Calculated properties

We ran ωB97M(2)//PBE0-D3(BJ) on the gas-phase reaction Al(CH3CH(CH2)CH3)2(dmap) → Al(CH3CH(CH2)CH3)(dmap) + CH3CH(CH2)CH3 (dmap: 1-dimethylamino-2-propoxide) (remark: not checked against measurements) and found that its reaction enthalpy at 298 K is 352.6 kJ/mol.
When the gas-phase reaction TaCl5(CO) → TaCl5 + CO is calculated with r²SCAN-D4//PBE0-D3(BJ) (remark: not checked against measurements), the bond dissociation enthalpy at 298 K is 42.2 kJ/mol.